| Crystal | Symmetry | Case | Method | Remark | Result |
|---|---|---|---|---|---|
| initially bare α-quartz SiO2(0001), closed by siloxane bridges, after replacing 0.7 O per nm² by 2 F each | - | 1.44 nm² cell | RPBE//r²SCAN+rVV10 | - | shift of the vacuum level from the unmodified surface (against the potential deep in the slab) 0.06 eV |
| ZnInGaO4 (IGZO) | R3m | Pt substituting for In (PtIn), at the chemical-potential limit giving the lowest formation energy, Δμ(Pt) = 0 eV, Δμ(In) = -2.76 eV (elemental references) | r²SCAN with HSE06 band edges | not checked against measurements | formation energy with Fermi level at valence band top (charge +1) -1.70 eV; formation energy with Fermi level at valence band top (charge -1) 4.87 eV; formation energy with Fermi level in mid gap -0.18 eV |